With PBEsol with a finer k-mesh on r2SCAN+rVV10 geometries, we obtain for a short-circuited CoSi₂(110)/Hf₀.₅Zr₀.₅O₂(001)/CoSi₂(110) capacitor with a ferroelectric Pca2_1 film (8 cation layers thick, ordered alloy, fluorite-type CoSi₂ strained to match the film, abrupt interfaces, single domain, polarization referenced to cubic fluorite) (remark: the same calculation in r2SCAN+rVV10 missed its lab check; includes any change in the interface's bonding) a change in electron barrier height on polarisation reversal (pointing away from the electrode minus towards it) of -0.09 eV.